amorphous SiO2 with 4.1 OH per nm², reaction [CH3O3S]* + HfCl4 → Cl* + [CH3O3S]HfCl3 at a full inhibitor layer of methanesulfonic acid (bound by MeSO3H + OH* → CH3SO3* + H2O; 3.4 per nm²), 1.45 nm² cell, gas at 10 Pa
functional: transition-state theory on ωB97M-V//r²SCAN+rVV10
remark: not checked against measurements; one patch of a glass that a learned potential made; the slab has a lower form; with estimated vibrations
common logarithm of the net per-site reaction rate in s⁻¹ at 150 °C, competition from other reactions ignored: -3.0
common logarithm of the net per-site reaction rate in s⁻¹ at 250 °C, competition from other reactions ignored: -0.4
common logarithm of the net per-site reaction rate in s⁻¹ at 350 °C, competition from other reactions ignored: -0.5

non-crystalline Al2O3 with 7.2 surface OH groups per square nanometer, reaction C6H4N3* + H2 → benzotriazole + H* at a full inhibitor layer of benzotriazole (bound by benzotriazole + OH* → C6H4N3* + H2O; 3.6 per nm²), 1.11 nm² cell, gas at 10 Pa
functional: transition-state theory on rev-vdW-DF2//r²SCAN+rVV10
remark: r2SCAN+rVV10 missed its lab check on layers' densities and losses; includes a surface proton's move; one patch of a glass that a learned potential made; other bonds change too; the loss may only thin the layer; the slab has a lower form
common logarithm of the net per-site reaction rate in s⁻¹ at 150 °C, competition from other reactions ignored: -16.9
common logarithm of the net per-site reaction rate in s⁻¹ at 250 °C, competition from other reactions ignored: -13.2
common logarithm of the net per-site reaction rate in s⁻¹ at 350 °C, competition from other reactions ignored: -10.7
common logarithm of the net per-site reaction rate in s⁻¹ at 450 °C, competition from other reactions ignored: -8.9

non-crystalline HfO2 with 6.7 surface OH groups per square nanometer, reaction [C4H9O3P]H* + HfCl4 → [C4H9O3P]HfCl3* + HCl at a full inhibitor layer of butylphosphonic acid (bound by BuPO3H2 + OH* → PC4H10O3* + H2O; 3.3 per nm²), less one molecule per cell,, 1.19 nm² cell, gas at 10 Pa
functional: transition-state theory on ωB97M-V//r²SCAN+rVV10
remark: not checked against measurements; one patch of a glass that a learned potential made; the reference layer relaxed to a lower form; with estimated vibrations
common logarithm of the net per-site reaction rate in s⁻¹ at 150 °C, competition from other reactions ignored: 1.5
common logarithm of the net per-site reaction rate in s⁻¹ at 250 °C, competition from other reactions ignored: 3.5
common logarithm of the net per-site reaction rate in s⁻¹ at 350 °C, competition from other reactions ignored: 4.0

clean Ru(0001), reaction AlMe2(OiPr) → AlMe(OiPr)* + Me* (AlMe2(OiPr) = isopropoxodimethylaluminium) at a full inhibitor layer of butanethiol (bound by BuSH → C4H9S* + ½ H2; 5.7 per nm²), less one molecule per cell,, 1.57 nm² cell, gas at 10 Pa
functional: transition-state theory on optB88-vdW//r²SCAN+rVV10
remark: not checked against measurements; from a constrained structure, not a true saddle; the product can fall back, so it assumes a further step that takes 1 s; the top may be a constrained point on the way into the layer; with estimated vibrations
common logarithm of the net per-site reaction rate in s⁻¹ at 150 °C, competition from other reactions ignored: -1.1
common logarithm of the net per-site reaction rate in s⁻¹ at 250 °C, competition from other reactions ignored: -3.9
common logarithm of the net per-site reaction rate in s⁻¹ at 350 °C, competition from other reactions ignored: -5.7

amorphous Si3N4 with 4.3 NH2 and 4.3 NH per nm², reaction [C2H3O2]* + HfCp2Cl2 → Cl* + [C2H3O2]Hf(C5H5)2Cl (HfCp2Cl2 = dichlorobis(cyclopentadienyl)hafnium) at a full inhibitor layer of acetic acid (bound by AcOH + NH2* → C2H3O2* + NH3; 4.3 per nm²), less one molecule per cell,, 1.16 nm² cell, gas at 10 Pa
functional: transition-state theory on HSE06-D3(BJ)//r²SCAN+rVV10
remark: not checked against measurements; its edge-sharing tetrahedra may be unusually reactive; one patch of a glass that a learned potential made; the slab has a lower form; with estimated vibrations
common logarithm of the net per-site reaction rate in s⁻¹ at 150 °C, competition from other reactions ignored: -21.2
common logarithm of the net per-site reaction rate in s⁻¹ at 250 °C, competition from other reactions ignored: -17.6
common logarithm of the net per-site reaction rate in s⁻¹ at 350 °C, competition from other reactions ignored: -15.2

clean W(110), reaction Ru(EtCp)2 → C14H17Ru* + H* (by C-H scission; Ru(EtCp)2 = bis(ethylcyclopentadienyl)ruthenium) at a full inhibitor layer of aniline (bound by aniline → C6H6N* + ½ H2; 2.0 per nm²), 1.48 nm² cell, gas at 10 Pa
functional: transition-state theory on optB88-vdW//r²SCAN+rVV10
remark: not checked against measurements; assumes that the H is carried off; with estimated vibrations
common logarithm of the net per-site reaction rate in s⁻¹ at 150 °C, competition from other reactions ignored: 4.2
common logarithm of the net per-site reaction rate in s⁻¹ at 250 °C, competition from other reactions ignored: 4.0
common logarithm of the net per-site reaction rate in s⁻¹ at 350 °C, competition from other reactions ignored: 3.5